Within DFT (r2SCAN), Rb3RhH4 [#139] is found to have a mass density of 4.00 g cm⁻³, a formation energy ΔEcp relative to the most competing phases of 35 meV atom⁻¹ and a cohesive energy of 2.42 eV/atom. NdIr2B2 [Fddd] was studied in DFT (PBE), where its G-modulus equals 52 GPa and its Young's modulus E equals 143 GPa.